DFT results

transition-state theory on r2SCAN+rVV10 gives the reaction Et2S → C2H5S* + C2H5* (Et2S = diethyl sulfide) on bare (0001) face of ruthenium (supercell area 1.01 nm², p_gas = 10 Pa) (remark: this method missed its lab check on sticking probabilities; a lower path may exist; with estimated vibrations) a log10 of the prefactor of the reaction from the adsorbed state in s⁻¹ at 250 °C of 12.9 and a base-10 logarithm of the unimolecular rate constant from the adsorbed state in s⁻¹ at 250 °C of 5.5.
transition-state theory on r2SCAN+rVV10 gives the reaction [C6H5N]H* + Hf(NMe2)4 → [C6H5N]Hf(NMe2)3* + HNMe2 (Hf(NMe2)4 = tetrakis(dimethylamido)hafnium) at a full inhibitor layer of aniline (bound by aniline + OH* → C6H6N* + H2O; 3.9 per nm²), less one molecule per cell, on amorphous Ta2O5 with 4.7 OH per nm² (1.27 nm² cell, gas at 10 Pa) (remark: not checked against measurements; from a constrained structure, not a true saddle; one patch of a glass that a learned potential made; the slab has a lower form; the true top may be higher; with estimated vibrations) a log10 of the prefactor of the reaction from the adsorbed state in s⁻¹ at 250 °C of 8.5 and a base-10 logarithm of the unimolecular rate constant from the adsorbed state in s⁻¹ at 250 °C of 0.7.
transition-state theory on r2SCAN+rVV10 gives the reaction [C2H6N]* + MoO2Cl2 → Cl* + [C2H6N]MoO2Cl at a full inhibitor layer of (dimethylamino)trimethylsilane (bound by SiMe3(NMe2) → SiC3H9* + C2H6N*; 0.7 per nm²) on dehydrated a-SiO₂ (1.4 free OH nm⁻², strained and exposed Si) (supercell area 1.45 nm², p_gas = 10 Pa) (remark: not checked against measurements; one patch of a glass that a learned potential made; the slab has a lower form; with estimated vibrations) a log10 of the prefactor of the reaction from the adsorbed state in s⁻¹ at 400 °C of 12.4 and a base-10 logarithm of the unimolecular rate constant from the adsorbed state in s⁻¹ at 400 °C of -2.7.
transition-state theory on r2SCAN+rVV10 gives the reaction Mo(NtBu)2(NMe2)2 → Mo(NtBu)(NMe2)2* + NtBu* (Mo(NtBu)2(NMe2)2 = bis(tert-butylimido)bis(dimethylamido)molybdenum) at a full inhibitor layer of trimethoxy(propyl)silane (bound by Si(nPr)(OMe)3 → SiC5H13O2* + CH2O* + ½ H2; 2.0 per nm²) on bare W(110) (1.48 nm² cell, gas at 10 Pa) (remark: not checked against measurements; from a constrained structure, not a true saddle; its electronic state is in doubt; with estimated vibrations) a log10 of the prefactor of the reaction from the adsorbed state in s⁻¹ at 250 °C of 9.2 and a base-10 logarithm of the unimolecular rate constant from the adsorbed state in s⁻¹ at 250 °C of -66.5.